According to PBEsol, hexagonal Co2Pd2SiGe [P-6m2, hexagonal] (remark: not the ground state) has a density of states within about 0.2 eV of the Fermi level of 0.733 states/eV per atom, a spin polarisation near the Fermi level of -23.36 % and a largest spin moment on one atom of 0.568 μB.
At the vdW-DF2 level, trigonal HfTiSSe3 [P3m1, trigonal] (uniaxially strained by +1.5% along [11-20], zero transverse strain) (remark: doubtful) shows a density of states within about 0.2 eV of the Fermi level of 0.124 states/eV per atom.
According to optB88-vdW, orthorhombic HfSnS4 [Cmmm, orthorhombic] (+0.75% axial strain in the [100] direction) has a density of states within about 0.2 eV of the Fermi level of 0.072 states/eV per atom.
According to LDA, trigonal WSiC2 [P3m1, trigonal] (+0.5% biaxial strain parallel to (0001)) (remark: doubtful: the average over energy may be far from the value at the Fermi level itself, and can even change the other way) has a density of states within about 0.2 eV of the Fermi level of 0.348 states/eV per atom.
According to r2SCAN, trigonal CoNiAs2 [P-3m1, trigonal] has a density of states within about 0.2 eV of the Fermi level of 0.638 states/eV per atom and a mean Fermi velocity of 4.520 10⁵ m/s.
At the PBEsol level, tetragonal ZrTiS4 [I-4m2, tetragonal] (+1% biaxial strain parallel to (110)) (remark: doubtful) shows a density of states within about 0.2 eV of the Fermi level of 0.097 states/eV per atom.
According to r2SCAN, TiNbC2 [P4/mmm] has a density of states within about 0.2 eV of the Fermi level of 0.304 states/eV per atom and a mean Fermi velocity of 6.617 10⁵ m/s.
According to PBE, hexagonal strontium digallide (SrGa2) [P6/mmm, hexagonal] has a density of states within about 0.2 eV of the Fermi level of 0.460 states/eV per atom, a mean Fermi velocity of 5.220 10⁵ m/s, a Drude plasma energy (mean over directions) of 3.784 eV, a Drude plasma energy (in the basal plane) of 4.184 eV, a Drude plasma energy (along c) of 2.818 eV and a resistivity times mean free path, ρλ (mean over directions) of 20.59 10⁻¹⁶ Ω m².
At the PBEsol+D3(BJ) level, tetragonal CuIn [P4/mmm, tetragonal] shows a density of states within about 0.2 eV of the Fermi level of 0.344 states/eV per atom.
At the WC level, rhombohedral TiMo [R-3m, rhombohedral] shows a density of states within about 0.2 eV of the Fermi level of 1.237 states/eV per atom and a mean Fermi velocity of 4.208 10⁵ m/s.
In experiments on Ag (Fm-3m), the plasma energy is 9.2 eV (Drude fit with constant interband permittivity). At the AM05 level, Ag [Fm-3m] shows a density of states within about 0.2 eV of the Fermi level of 0.269 states/eV per atom, a mean Fermi velocity of 14.18 10⁵ m/s, a Drude plasma energy (mean over directions) of 9.056 eV and a resistivity times mean free path, ρλ (mean over directions) of 8.712 10⁻¹⁶ Ω m².
According to LDA, rutile molybdenum(IV) oxide [P42/mnm, tetragonal] has a density of states within about 0.2 eV of the Fermi level of 0.953 states/eV per atom, a spin polarisation near the Fermi level of 30.96 % and a largest spin moment on one atom of 0.753 μB.
According to PBEsol, monoclinic Na6ZnSn2 [C2/m, monoclinic] (-2.4% equibiaxial strain in (010), other strain components zero) has a density of states within about 0.2 eV of the Fermi level of 0.096 states/eV per atom.
According to PBE, trigonal holmium oxide telluride (Ho2O2Te) [P-3m1, trigonal] (remark: doubtful) has a density of states within about 0.2 eV of the Fermi level of 5.979 states/eV per atom and a spin polarisation near the Fermi level of -97.87 %.
According to r2SCAN, orthorhombic TiMoSi2 [Pmm2, orthorhombic] (+1.5% biaxial strain parallel to (001)) has a density of states within about 0.2 eV of the Fermi level of 0.401 states/eV per atom, a mean Fermi velocity of 5.872 10⁵ m/s, an energy relative to the unstrained cell of 6.204 meV/atom and a mean in-plane stress, positive in tension of 4.768 GPa.
According to LDA, cubic TiFe [Pm-3m, cubic] (+2.4% biaxial strain parallel to (001)) (remark: doubtful) has a density of states within about 0.2 eV of the Fermi level of 0.356 states/eV per atom.
At the PBEsol level, monoclinic Ti2MoFe [P2/m, monoclinic] shows a density of states within about 0.2 eV of the Fermi level of 1.090 states/eV per atom, a mean Fermi velocity of 3.198 10⁵ m/s, a largest spin moment on one atom of 0.000 μB and a spin polarisation near the Fermi level of -2.07 %.
At the PBEsol level, tetragonal NbCo2Al [P4/mmm, tetragonal] shows a density of states within about 0.2 eV of the Fermi level of 0.756 states/eV per atom and a mean Fermi velocity of 3.723 10⁵ m/s.
According to PBEsol, NiBe [Pm-3m] has a density of states within about 0.2 eV of the Fermi level of 0.465 states/eV per atom and a mean Fermi velocity of 4.212 10⁵ m/s.
At the PBE level, TaWSe4 [P-6m2] shows a density of states within about 0.2 eV of the Fermi level of 0.417 states/eV per atom.
At the PBEsol level, hexagonal Be3La2Sb4 [P-6m2, hexagonal] shows a density of states within about 0.2 eV of the Fermi level of 0.292 states/eV per atom.
According to PBEsol, orthorhombic AlW2 [Fmmm, orthorhombic] has a density of states within about 0.2 eV of the Fermi level of 0.537 states/eV per atom, a mean Fermi velocity of 5.601 10⁵ m/s, a shear modulus (Hill average) of 108.4 GPa, a Young's modulus (Hill average) of 281.6 GPa, a Poisson's ratio (Hill average) of 0.299 and a longitudinal speed of sound in a polycrystal of 5.152 km/s.
According to r2SCAN+rVV10, trigonal Al2Cu [P-3m1, trigonal] (+2.4% biaxial strain parallel to (0001)) has a density of states within about 0.2 eV of the Fermi level of 0.229 states/eV per atom.
According to PBEsol, cubic strontium chromium rhenium oxide (Sr2CrReO6) [Fm-3m, cubic] (-1.2% biaxial strain parallel to (110)) (remark: doubtful) has a density of states within about 0.2 eV of the Fermi level of 0.515 states/eV per atom, an energy relative to the unstrained cell of 3.596 meV/atom and a mean in-plane stress, positive in tension of -4.137 GPa.